Simulation summary

| Formula | Symmetry | Case | Theory | Remark | Result |
|---|---|---|---|---|---|
| NbSn2S2Se4 | P3m1, #156 | - | rev-vdW-DF2 | - | average DOS within approximately ±0.2 eV of the Fermi level 0.481 states/eV per atom |
| Sn6Pb5Si5 | P3m1 | - | DFT (r2SCAN) | - | ΔE_f 0.29 eV/atom |
| Ga3AsSb2 | Cm, #8 | - | DFT (PBEsol) | - | average DOS within approximately ±0.2 eV of the Fermi level 0.374 states/eV per atom |
| ZrTi2N3 | I4/mmm | -0.75% uniaxial strain along [110] | DFT (r2SCAN) | - | length of lattice vector a 3.093 angstrom; cell parameter along the c axis 13.15 angstrom; crystallographic density D_x 6.045 g/cm^3; average nearest-neighbor distance ⟨d_NN⟩ 2.098 angstrom; shortest bond length from Zr to its first coordination sphere 2.177 angstrom; first-shell Zr bond distance (max.) 2.228 angstrom |
| ordered RbSr0.5Ca0.5As0.5P0.5 | Pm, #6 | +1.5% uniaxial strain along [100] | hybrid DFT (HSE06) | - | first-shell As bond distance (max.) 3.472 angstrom; average lateral strain -0.454 % |
| Sr3Fe2CuO8 | Pmmm, #47 | - | DFT (PBEsol) | - | average DOS within approximately ±0.4 eV of the Fermi level 0.241 states/eV per atom; spin polarization near the Fermi level -36.95 %; maximum site-projected spin moment 2.703 μB |
| BaSrCaPbSe4 | P-1, #2 | P-1 order | DFT (r2SCAN) | - | ΔE_f -1.91 eV/atom |
| Ag2ZnGa2S5 | Cm, #8 | - | DFT (PBEsol) | - | mean atomic volume 20.6 Å³ per atom |
| BaSrCrSnO6 | F-43m, #216 | +3% biaxial strain in the (001) plane, other dimensions held | MACE-MPA-0 (machine-learned potential) | - | ΔE vs. the undeformed cell 16.61 meV per atom; average in-plane stress (σ_xx + σ_yy)/2 (tensile > 0) 6.487 GPa |
| Sr6In2O | Fm-3m, #225 | +0.5% uniaxial strain along [111] | hybrid DFT (HSE06) | - | mean atomic volume 34.3 Å³ per atom |
| Zr2Sn3S6Se4 | P3m1, #156 | - | r2SCAN+D3(BJ) | - | reciprocal of the direction-averaged inverse hole effective mass 0.353 mₑ |
| 4H-germanium carbide | P63mc, #186 | -1.5% uniaxial strain along [0001] | GW (G0W0 from PBEsol) | - | theoretical energy band gap 2.79 eV |
| Hf4MnGa | P4/mcc, #124 | - | SevenNet-0 (machine-learned potential) | without LO-TO splitting | maximum zone-center phonon frequency (no LO-TO splitting) 238 cm⁻¹ |
| Fe3Pt4Si | I4/mmm | on the lattice of Fe3Co4Si | DFT (r2SCAN) | - | theoretical energy band gap 0.00 eV |
| TiZrVTe6 | Cm, #8 | +1.6% biaxial strain in the (001) plane | DFT (r2SCAN) | - | magnetic moment 0.20 μB/atom |
| ordered In0.5Al0.5P0.5As0.5 | P3m1, #156 | - | DFT (PBEsol) | - | transverse elastic wave velocity in the polycrystal 2.802 km/s; θ_D from the mean sound velocity 322.6 K |
| CdPb5S2Se4 | P1, #1 | on the lattice of CdHg5S2Se4 | revM11 | - | theoretical minimum direct band gap 4.990 eV |
| Rh3Au | Pm-3m, #221 | - | MACE-MPA-0 (machine-learned potential) | - | ΔE_f 0.18 eV/atom |
| In2NP | P3m1, #156 | - | DFT-LDA | doubtful: it includes the strain energy of another functional's geometry | ΔE_f -0.12 eV/atom |
| TiTaO4 | I-4m2, #119 | - | MACE-MPA-0 (machine-learned potential) | - | mean atomic volume 12.5 Å³ per atom |
| Rb5CuO2Te | P4/mmm, #123 | - | DFT (PBEsol) | - | bulk modulus K 22 GPa |
| B2 CoFe | Pm-3m, #221 | - | PBEsol+DMFT | - | maximum long-time d-shell magnetic moment in the paramagnetic phase 2.354 μB; largest instantaneous d-shell magnetic moment 2.641 μB |
| Sr2RuAlO6 | Fm-3m, #225 | - | BLYP | not the ground state | magnetic moment 0.24 μB/atom |
| LuCo3CuC | P6/mmm, #191 | -0.8% uniaxial strain along [0001] | PET-OMat-S (machine-learned potential) | - | mean atomic volume 11.9 Å³ per atom |